Calculated properties

amorphous Ga-Zn oxide (Ga:Zn = 1:5), O atom (bonded to 4 Zn; 3.45 Å from the defect) at interstitial H (charge -1; as a hydroxyl; nearest metals Zn at 2.4 Å, Zn at 2.5 Å, Zn at 2.6 Å, Zn at 2.6 Å and Zn at 2.8 Å); r2SCAN (remark: such values missed their lab check; a learned potential made the glass; it may ionize in a larger cell; metals trap two of the electrons, and in HSE06 such forms are almost never as stable as charge +1; includes a lasting rearrangement of the glass); ¹⁷O QCC (C_Q) -2.52 MHz; electric field gradient asymmetry parameter 0.80
α-cristobalite SiO2(101) with 2.4 OSiMe3 and 2.4 OH per nm², reaction O-H* + AlMe3 → O-AlMe2* + CH4 (first ligand exchange), 1.63 nm² cell; r²SCAN+rVV10; saddle-point distance R(H···C) of the bond formed in the reaction 1.54 Å; saddle-point distance R(Al···O) of the bond formed in the reaction 1.91 Å; TS bond length of the scissile O-H bond 1.14 Å; TS bond length of the scissile Al-C bond 2.09 Å; lower bound for the imaginary frequency ν‡ at the saddle point 1025 1/cm
amorphous In-Ga-Zn oxide (In:Ga:Zn = 4:1:1), defect-free; HSE06 on r²SCAN geometries (remark: such values missed their lab check; a learned potential made the glass); ¹⁷O ⟨abs(C_Q)⟩ (mean over 7 quenched cells) 3.43 MHz; mean absolute C_Q(¹⁷O), min. of 7 quenched samples 3.12 MHz; maximum over 7 quenched structures of the average absolute quadrupolar coupling C_Q for ¹⁷O 3.76 MHz; 1σ of the mean absolute ¹⁷O C_Q over 7 quenched samples 0.20 MHz; mean magnitude of the ⁶⁷Zn nuclear quadrupole coupling constant C_Q, averaged over 7 quenched samples 22.8 MHz; mean size of the quadrupole coupling C_Q of ⁶⁷Zn, lowest of 7 quenched samples 17.7 MHz
gaseous MgCp(SH), name: (cyclopentadienyl)(sulfanyl)magnesium; binary-encounter-Bethe (BEB) theory on G0W0 levels//ωB97X-D3(BJ) (remark: this method missed its lab check); peak electron-impact total ionization cross section (TICS) 18.9 Å²
third intermediate in the aqueous cleavage of the Si-As bond of SiH2(OH)-AsH2 (a cluster model of arsenic-doped silicon) by HF with H3O⁺, 3 further explicit waters, etchant at 1 mol/L, its parts already together, associative path; at this point: adduct; B3LYP-D4/C-PCM; Si(central)–As(leaving) bond length 2.496 Å; silicon–fluorine distance in the new bond 1.734 Å; entering group–reaction centre–leaving group bond angle 82 deg
clean MgO(100), C atom (in C4F5; bonded to 2 F and C) of reacted hexafluorobutadiene (split into C4F5 (on Mg and O) and F (on Mg)), adsorbate coverage of 0.71 per nm²; r²SCAN on r²SCAN+rVV10 geometries (remark: other products may be lower); ground-state q_Bader(C) 1.07 e
La on Si's site near the interface of SiO2 on the polar faces of 4H-SiC, 3.0 Å into the amorphous SiO2 from interface 2, the C face, (000-1), of 4H-SiC against SiO2, at a site bonded to 1 C + 3 O; r2SCAN (remark: one site in one model; shallow levels aren't counted; includes a wider rearrangement of the stack); thermodynamically stable charge state with E_F at the 4H-SiC valence band maximum 1 e; stable charge state at the CBM of 4H-SiC -1 e
amorphous In-Ga oxide (In:Ga = 2:1), O atom (bonded to 1 In and 2 Ga; 2.95 Å from the defect) at interstitial H (charge +1; as a hydroxyl; nearest metals In at 2.5 Å, In at 2.6 Å, Ga at 2.6 Å, In at 3.0 Å and In at 3.3 Å); r2SCAN (remark: such values missed their lab check; a learned potential made the glass); ¹⁷O QCC (C_Q) 5.78 MHz; electric field gradient asymmetry parameter 0.06
CoH(PF3)4 on N(CH3)2-covered, Si-terminated CoSi2(111) (N(CH3)2 coverage 2.7 nm⁻²), surface cell area 1.49 nm²; optB88-vdW//rev-vdW-DF2 (remark: the same calculation in rev-vdW-DF2 missed its lab check on clean surfaces); binding energy to the surface (negative if bound) -1.16 eV; adsorption energy relative to that on the clean surface (positive = destabilized) -0.41 eV
fluorinated β-Ga2O3(010), with 11.6 F per nm², ligand transfer F* + TiCl4 → Cl* + TiFCl3, which hands Cl to a top Ga atom (originally bonded to 3 F and 2 O; already with 2 Cl in place of as many F), 1.37 nm² cell; r²SCAN+rVV10 (remark: this method missed its lab check on barriers; a higher saddle may lie on the way; a more strongly bound state lies off this path; no saddle was found; the ligand ends on another atom; the surface is metastable, as it has a lower form); overall barrier including desorption (largest rise from any state to a later one) 0.86 eV
tantalum disilicide [P6_222, hexagonal], one B atom captured by the Si monovacancy, B coordination: 7 Si + 5 Ta; r2SCAN; B Bader charge -0.77 e; boron atomic volume V from Bader partitioning 11.7 Å^3
Al2O3 on (0001) 4H-SiC, O atom (bonded to 4 Al at 1.84 to 2.20 Å; 4.3 Å from the defect's centre; 3.1 Å into the amorphous Al2O3 from the interface at the Si face (0001) of 4H-SiC) at an O vacancy (charge +2; 5.3 Å into the amorphous Al2O3 from the interface at the C face (000-1) of 4H-SiC) in a stack; PBEsol ΔSCF on HSE06 geometries (remark: atoms' shifts narrowly missed their lab check; one small model of the interface; includes a wider rearrangement of the stack); final-state (screening) contribution to the O 1s binding energy shift relative to the same atom in the defect-free structure -0.24 eV
ordered Hf0.5Zr0.5O2 [Pc, monoclinic], complex formed by Y incorporated on the Zr sublattice and Al incorporated on the Hf sublattice (YZr–AlHf), polar orthorhombic phase, Hf and Zr in alternate (001) planes, charge -1, spin 1/2, about C1 symmetry, nucleus: Hf with 7 O at 2.02 to 2.37 Å, 2.37 Å from the atom with the most spin; HSE06 (remark: this charge is never the stable one; the isotropic part lacks core polarization); smallest-magnitude principal value of the ¹⁷⁷Hf hyperfine tensor -11.6 MHz; principal component of A(¹⁷⁷Hf) with the second-largest magnitude -12.1 MHz; ¹⁷⁷Hf HFC principal value A_ii (greatest in magnitude) -12.9 MHz
gaseous PtBr2(CO), name: dibromo(carbonyl)platinum; binary-encounter-Bethe (BEB) theory on G0W0 levels//ωB97X-D3(BJ) (remark: not checked against measurements); total EI cross section (70 eV) 17.4 Å²; total EI cross section (100 eV) 16.7 Å²; total EI cross section (200 eV) 13.2 Å²; total EI cross section (500 eV) 7.72 Å²; total EI cross section (1000 eV) 4.68 Å²
SiH3SiH2(ads) on Si-precovered Mo(321) with an Si areal density of 5.4 × 10^14 cm⁻², surface cell area 1.11 nm²; r²SCAN+rVV10//rev-vdW-DF2 (remark: the same calculation in rev-vdW-DF2 missed its lab check on clean surfaces; a bond is so stretched that an adsorbate may be little more than its pieces); formation energy relative to SiH4(g) and H2(g) -3.17 eV
titanium disilicide [Fddd, orthorhombic], freestanding 0.87 nm thick membrane with (111) surface orientation, made, a < b < c setting, 14 atomic layers, Si-terminated on both faces with the cut 0.28 Å above the next Si layer, ordered O adlayer of 4.4 atoms/nm² on the top face, 300 K, current along [1-10]; RPBE on rescaled r²SCAN geometries (remark: not checked against measurements; partly reconstructed from the ideal cut; for the clean film: partly reconstructed from the ideal cut); fraction of the adsorbate-free film's ballistic conductance along the same lattice direction 0.853
Sc/Mo-codoped Hf0.5Zr0.5O2 in the antipolar Pbca phase, 12.5 cation% Sc and 6.25 cation% Mo, relaxed lattice parameters and positions (zero stress), one Hf13Zr13Sc4Mo2O64 SQS, no configurational averaging; PBEsol (remark: not checked against measurements); pseudocubic lattice parameter, shortest axis 4.992 Å; intermediate-length cell edge in the pseudocubic setting 5.045 Å; largest of the three pseudocubic cell lengths 5.217 Å
C [Fd-3m], Zn on C's site, neutral, 2 unpaired electrons, 1e20 defects/cm³, 300 K, relaxation-time approximation; PBEsol (partly with r²SCAN force constants) + T-matrix and Boltzmann transport (remark: the same calculation in r2SCAN missed its lab check; leaves out scattering by the defect's spin or reorientation; rough, as its spin state depends on the k-points); frequency below which phonons contribute 50% of κ_L 17 THz; phonon mean free path at 50% cumulative thermal conductivity 63 nm
Li-Si co-doped h-BN-like GaN (2.08% Li, 4.17% Si of cation sites), constrained to be planar, relaxed lattice parameters and positions (zero stress), one Ga45Si2LiN48 SQS, no configurational averaging; LDA (remark: not checked against measurements); lattice parameter a 3.270 Å; unit-cell dimension along the c axis 4.644 Å
ZrC [Fm-3m], Mn migration by the vacancy mechanism, on Zr's site, paired with a vacancy of Zr; PBEsol on r²SCAN geometries (remark: not checked against measurements; a lower path may be missing; activation energies built on it missed their lab check); 3D migration barrier 4.68 eV; maximum saddle-point energy of the dopant-moving jumps, with the lowest dopant–vacancy pair as zero 4.66 eV
W2C [P-31m], Ge migration by the interstitial mechanism; PBEsol on r²SCAN geometries (remark: not checked against measurements); barrier to migration parallel to the (001) plane 0.94 eV; 3D migration barrier 2.54 eV; solution energy at the highest saddle point, relative to bulk Ge 5.92 eV
Si(111), with one OH on each top Si atom, ordered monolayer of the aminosilane C8H21NSi (O-H* + R-SiMe2(NMe2) → O-SiMe2R* + HNMe2, R = butyl), 2.61 molecules per nm², 1 per cell; BEEF-vdW on rev-vdW-DF2 geometries (remark: this kind of calculation missed its lab check; such changes were mostly too negative); ΔΦ (vacuum level shift, no band bending) -0.20 eV
amorphous In-Ga oxide (In:Ga = 1:2), O atom (bonded to 3 In and 1 Ga; 3.81 Å from the defect) at interstitial H (charge +1; as a hydroxyl; nearest metals Ga at 2.3 Å, In at 2.4 Å, In at 2.6 Å, Ga at 2.7 Å and In at 2.9 Å); LAK on r²SCAN geometries (remark: such values missed their lab check; a learned potential made the glass); ¹⁷O QCC (C_Q) 1.30 MHz
substrate-free ZrO2 film 6 cation layers thick, cut parallel to the (101) plane of the tetragonal P42/nmc crystal, reference cell for hkl: 3.6 × 3.6 × 5.2 Å, adsorbate loading per face: 2 H2O per 45 Å²; PBEsol on r²SCAN+rVV10 geometries (remark: the same calculation in r2SCAN+rVV10 missed its lab check); E_surf (mean of both faces, relative to the crystal and free H2O at 0 K) 0.3 J m⁻²; E_ads per H2O on the clean slab (negative if exothermic) -1.267 eV